Calculated properties

- Ge/Al0.75Ga0.25As on Ge(110): HSE06 with spin–orbit coupling hole barrier from the first layer into the second layer 1.092 eV, calculated band gap Eg of the first layer 0.716 eV, calculated band gap Eg of the second layer 1.952 eV
- β-Ga1.75Al0.25O3/β-Al1.25In0.25Ga0.5O3 heterostructure on β-Ga1.75Al0.25O3(010): a dielectric-dependent hybrid with spin–orbit coupling electron barrier from the first layer into the second layer 0.494 eV, calculated band gap Eg of the first layer 5.310 eV, calculated band gap Eg of the second layer 5.965 eV
- BaMoO4(101) covered by AgYTe2(101): r²SCAN+rVV10 work of separation per unit area 0.38 J m-2, shortest interatomic distance across the interface 2.15 Å, interfacial dipole energy 1.51 eV
- ZnSnP2(110) covered by GaAs(110): r²SCAN+rVV10 work of separation per unit interface area 1.81 J m-2, shortest interatomic distance across the interface 2.34 Å, dipole at the interface -0.08 eV